First-principles data

| Formula | Space group | System | Method | Calculated bandgap energy [eV] | lab value |
|---|---|---|---|---|---|
| tetragonal Sb₂OSe₂ | P4/nmm | -3% uniaxial strain along [100] | B3LYP | 0.00 | - |
| tetragonal Ba₂HgCuO₄ | P4/mmm | +0.8% biaxial strain in the (100) plane | PBEsol | 0.00 | - |
| rhombohedral In₃Ga₂AsSb₄ | R3m | -1.6% biaxial strain in the (0001) plane | vdW-DF-cx | 0.00 | - |
| tetragonal Rb₂LiBiCl₆ | P4/mmm | on the lattice of Cs2LiBiCl6 | HSE06@PBE | 2.08 | - |
| rhombohedral ZnSiN₂ (zinc silicon nitride) | R3m | - | GW (G0W0 from PBE) | 1.99 | - |
| zinc-blende CdS | F-43m | +3% biaxial strain in the (001) plane | PBEsol | 0.74 | unstrained CdS (sphalerite, F-43m): band gap 2.42 eV (298 K) |
| Mg2CdZn3O6 | Pmmm | +1.6% biaxial strain in the (001) plane | TPSS | 0.84 | - |
| trigonal GeZrCSn | P3m1 | - | PBE | 0.00 | - |
| Li3PSeS3 | Cm | - | HSE06 | 3.57 | - |
| Sn2S3Se | P3m1 | - | PW91 | 0.59 | - |
| hexagonal NbWS₂Se₂ | P6̄m2 | at 2 GPa | rVV10 | 0.00 | - |
| WS₂ (tungsten(IV) sulfide) | - | nanosheet, -2% biaxial strain in its plane | HSE06 | 2.50 | - |
| Y2Sc4AlN7 | R3m | - | PBEsol | 0.00 | - |
| Pt2CoPdGe2Si2 | Pm | - | PBE | 0.00 | - |
| cubic Mg₄SnSiO₈ | F4̄3m | +1.5% biaxial strain in the (001) plane | r2SCAN | 3.54 | - |
| cubic NiSe (nickel monoselenide) | F4̄3m | - | rev-vdW-DF2 | 0.00 | - |